When C8H8O2Te2 [P-1, triclinic] is calculated with LDA (remark: doubtful: it includes the strain energy of another functional's geometry), the formation energy from the elements is -0.10 eV per atom.

We ran vdW-DF3-opt1 on Cu2Ga2SeTe3 [Amm2, orthorhombic] (remark: doubtful: it includes the strain energy of another functional's geometry) and found that its formation energy from the elements is -0.21 eV per atom.

We ran PET-MAD-S 1.6 (machine-learned potential) on Mg3CdZn2Te6 [Cm, monoclinic] and found that its formation energy from the elements is -0.83 eV per atom.

We ran TPSS on CsPbBr3 [R-3c, rhombohedral] (remark: doubtful: it includes the strain energy of another functional's geometry) and found that its formation energy from the elements is -1.41 eV per atom.

When HfTaFe4 [P-3m1, trigonal] is calculated with SCAN+rVV10 (remark: doubtful: it includes the strain energy of another functional's geometry), the formation energy from the elements is -0.19 eV per atom.

We ran PBEsol on HgMg4SSe4 [R3m, rhombohedral] and found that its formation energy from the elements is -1.04 eV per atom.

When Au4AgGa [Cmmm, orthorhombic] is calculated with PET-MAD-S 1.6 (machine-learned potential), the formation energy from the elements is -0.04 eV per atom.

When LuSc3C3 [Cc, monoclinic] is calculated with AM05 (remark: doubtful: it includes the strain energy of another functional's geometry), the formation energy from the elements is -0.50 eV per atom.

When Sn6C5Si5 [P3m1, trigonal] is calculated with PBEsol, the formation energy from the elements is 0.66 eV per atom.

When Zr4GaCdC2 [P-6m2, hexagonal] is calculated with PET-MAD-S 1.6 (machine-learned potential), the formation energy from the elements is -0.76 eV per atom.

We ran r2SCAN on Mn2Co3Sn [P-3m1] and found that its formation energy from the elements is -0.15 eV per atom.

We ran rVV10 on Li4H16PN3C4O12 [P1, triclinic] (remark: doubtful: it relaxed to a cell whose proportions differ from the given one's by over 8%) and found that its formation energy from the elements is -0.77 eV per atom.

When CuInGe2O6 [R3] is calculated with r2SCAN, the formation energy from the elements is -1.60 eV per atom.

When VPt5Ag2 [I4/mmm, tetragonal] is calculated with PBEsol, the formation energy from the elements is -0.24 eV per atom.

We ran vdW-DF-C09 on Ru2AgCu5 [P3m1] (remark: doubtful: it includes the strain energy of another functional's geometry) and found that its formation energy from the elements is 0.26 eV per atom.

When SnGeSe4 [C2/m, monoclinic] is calculated with rev-vdW-DF2, the formation energy from the elements is -0.21 eV per atom.

When Nb2MoS8 [C2/m, monoclinic] is calculated with WC (remark: doubtful: it includes the strain energy of another functional's geometry), the formation energy from the elements is -0.48 eV per atom.

We ran r2SCAN on Sr3Al2SnGe [Imm2, orthorhombic] and found that its formation energy from the elements is -0.60 eV per atom.

We ran PBEsol on ZrWSn2S8 [C2/m, monoclinic] and found that its formation energy from the elements is -0.70 eV per atom.

We ran r²SCAN-L on LiYbSi [P-6m2, hexagonal] (remark: doubtful: it includes the strain energy of another functional's geometry) and found that its formation energy from the elements is -0.42 eV per atom.

We ran LDA on Na3VTe4 [I-43m, cubic] and found that its formation energy from the elements is -0.53 eV per atom.

We ran PET-OMAD-S (machine-learned potential) on CdSnSTe [I-4m2] and found that its formation energy from the elements is -0.34 eV per atom.

When PdCu2Si [P4/mmm] is calculated with PBEsol, the formation energy from the elements is -0.26 eV per atom.

We ran LDA on CCl3F3Sn [C2/m, monoclinic] (remark: doubtful: it includes the strain energy of another functional's geometry) and found that its formation energy from the elements is -1.32 eV per atom.